Calculated properties

CaScSeS [R3m, no. 160] / SevenNet-0 (machine-learned potential) / volume 21.8 Å³ per atom
In2GeS5 [P1] / AM05 / direction-averaged hole mass m_h (harmonic mean) 0.851 m₀